Calculated properties

Task: estimate the binary-encounter-Bethe (BEB) theory on Hartree-Fock orbitals with an ωB97M-V threshold result for gaseous GaMe(nBu) (name: butyl(methyl)gallium) (remark: this method missed its lab check).
Answer: maximum of the total ionization cross section σ_ion(E) for electron collisions 17.1 Å²

Task: estimate the binary-encounter-Bethe (BEB) theory on G0W0 levels//ωB97X-D3(BJ) result for gaseous InCl2Br (name: bromodichloroindium) (remark: this method missed its lab check).
Answer: maximum of the total ionization cross section σ_ion(E) for electron collisions 14.5 Å²